DFT results

hexagonal WS<sub>2</sub> (0001)/orthorhombic Ag<sub>2</sub>SO<sub>4</sub> (111) was studied in r²SCAN+rVV10 with HSE06 band edges, where its VBO (film − the substrate) equals 0.56 eV and its CBO (film − the substrate) equals -1.10 eV.
Within r²SCAN+rVV10, P-4m2 Ga2AsP(100) [zincblende (110)] on P-4m2 AlGaAs2(112) [zincblende (110)], fit 2 (remark: not checked against measurements) is found to have a VBO (film − the substrate) of 0.06 eV and a CBO (film − the substrate) of 0.08 eV.
Within r²SCAN+rVV10 with dielectric-dependent hybrid r²SCAN band edges, cubic CuCl (110)/tetragonal ZnGeP<sub>2</sub> (110) (remark: this method missed its lab check) is found to have a VBO (film − the substrate) of -0.66 eV and a CBO (film − the substrate) of 0.51 eV.
Within HSE06 hybrid DFT, tetragonal AgGaS<sub>2</sub> (101)/chalcopyrite MgGeP<sub>2</sub> (101), lattice match 2 (remark: this method missed its lab check) is found to have a VBO (film − the substrate) of -0.47 eV and a CBO (film − the substrate) of -0.27 eV.
I-42d CdSiAs2(101) on I-42d MgSiAs2(101), fit 2 was studied in r²SCAN+rVV10 with HSE06 band edges (remark: not checked against measurements), where its VBO (film − the substrate) equals 0.41 eV and its CBO (film − the substrate) equals 0.11 eV.
chalcopyrite MgGeP<sub>2</sub> (110)/tetragonal CuAlSe<sub>2</sub> (110), lattice match 3 was studied in r²SCAN+rVV10 with dielectric-dependent hybrid r²SCAN band edges (remark: this method missed its lab check), where its VBO (film − the substrate) equals -0.15 eV and its CBO (film − the substrate) equals -0.44 eV.
Within r²SCAN+rVV10 with dielectric-dependent hybrid r²SCAN band edges, tetragonal ZnGeAs<sub>2</sub> (110)/tetragonal Ga<sub>2</sub>AsP (100) [zincblende (110)] (remark: not checked against measurements) is found to have a VBO (film − the substrate) of 0.31 eV and a CBO (film − the substrate) of -0.56 eV.
P63/mmc Mg3BN3(10-10) on P42/nmc HfO2(100) was studied in r²SCAN+rVV10 with HSE06 band edges, where its VBO (film − the substrate) equals 1.97 eV and its CBO (film − the substrate) equals -1.76 eV.
Within r²SCAN+rVV10 with HSE06 band edges, pyrochlore Gd<sub>2</sub>Sn<sub>2</sub>O<sub>7</sub> (110)/cubic Lu<sub>2</sub>Ti<sub>2</sub>O<sub>7</sub> (110) (remark: 4f levels left out) is found to have a VBO (film − the substrate) of -0.05 eV and a CBO (film − the substrate) of 0.23 eV.
Within r²SCAN+rVV10 with HSE06 band edges, rhombohedral MoS<sub>2</sub> (0001)/cubic PbTe (100) is found to have a VBO (film − the substrate) of -0.81 eV.
rhombohedral MgTiO<sub>3</sub> (01-12)/orthorhombic Si<sub>2</sub>N<sub>2</sub>O (110) was studied in r²SCAN+rVV10 with HSE06 band edges, where its VBO (film − the substrate) equals -0.87 eV and its CBO (film − the substrate) equals -2.25 eV.
loellingite FeAs<sub>2</sub> (001)/cubic CdTe (110) was studied in r²SCAN+rVV10 with HSE06 band edges, where its VBO (film − the substrate) equals 0.38 eV and its CBO (film − the substrate) equals 0.41 eV.
tetragonal CuGaS<sub>2</sub> (103)/tetragonal CuAlS<sub>2</sub> (103), lattice match 4 was studied in r²SCAN+rVV10 with HSE06 band edges (remark: not checked against measurements), where its VBO (film − the substrate) equals 0.29 eV and its CBO (film − the substrate) equals -0.66 eV.
orthorhombic K<sub>2</sub>PtS<sub>2</sub> (011)/hexagonal WS<sub>2</sub> (0001) was studied in r²SCAN+rVV10 with HSE06 band edges, where its VBO (film − the substrate) equals 0.55 eV and its CBO (film − the substrate) equals 1.45 eV.
Within r²SCAN+rVV10 with HSE06 band edges, orthorhombic BaBr<sub>2</sub> (100)/cubic RuGe (100) is found to have a VBO (film − the substrate) of -2.84 eV and a CBO (film − the substrate) of 1.81 eV.
P-4m2 InGaP2(112) [zincblende (110)] on P-4m2 InGaAs2(112) [zincblende (110)], fit 2 was studied in HSE06 hybrid DFT (remark: not checked against measurements), where its VBO (film − the substrate) equals -0.50 eV and its CBO (film − the substrate) equals 0.71 eV.